Calculated properties

formula, space group, theory, remark, result
barium bismuth oxide (Ba2Bi2O5), P2_1/c, r2SCAN+rVV10, -, effective mass of electrons 0.59 m_0
VS2Cl2, P-1, r2SCAN+D4, -, enthalpy of formation -1.07 eV/atom
(110)-oriented OsGe32Si31 surface, P-43m, r2SCAN, may be polar, surface energy γ 1.44 J/m²
magnesium palladium silicide (MgPd5Si), P4/mmm, r2SCAN, -, crystallographic density D_x 9.09 g/cm³; energy above the convex hull of competing phases -1 meV atom⁻¹; E_coh 4.44 eV/atom; DOS(E_F) 0.31 per eV per atom